A substitutional B impurity at the Al site paired with a substitutional Y impurity at the Al site in aluminium nitride (charge -1, spin 1/2, about Cs symmetry, nucleus: B with 3 N at 1.52 to 1.59 Å and 2 Al at 2.38 to 2.39 Å, part of the defect and with the most spin) was studied in r2SCAN on HSE06 geometries, where its ¹¹B nuclear quadrupole coupling eQV_zz/h equals -0.34 MHz and its Voronoi spin population of the atom equals 0.433 electrons.
A substitutional C impurity at the B site paired with a N vacancy in h-boron nitride (at the measured lattice, charge -1, spin 1/2, about C1 symmetry, nucleus: B with 2 N at 1.41 to 1.45 Å and 1 C at 1.55 Å, 1.55 Å from the atom with the most spin) was studied in HSE06 hybrid DFT (remark: this charge is never the stable one), where its ¹¹B nuclear quadrupole coupling eQV_zz/h equals 4.00 MHz, its EFG asymmetry (Vxx − Vyy)/Vzz equals 0.20, its Voronoi spin population of the atom equals 0.070 electrons, its site-projected net spin of s character (PAW sphere) equals -0.002 electrons and its site-projected net spin of p character (PAW sphere) equals 0.023 electrons.
Within HSE06 hybrid DFT, a substitutional B impurity at the Si site paired with a substitutional P impurity at the Si site in zircon-type hafnium orthosilicate (charge +1, spin 1/2, about Cs symmetry, nucleus: B with 4 O at 1.45 to 1.62 Å, part of the defect, 1.62 Å from the atom with the most spin) is found to have a ¹¹B nuclear quadrupole coupling eQV_zz/h of 1.69 MHz, an EFG asymmetry (Vxx − Vyy)/Vzz of 0.18, a Voronoi spin population of the atom of -0.014 electrons, a site-projected net spin of s character (PAW sphere) of -0.003 electrons and a site-projected net spin of p character (PAW sphere) of -0.012 electrons.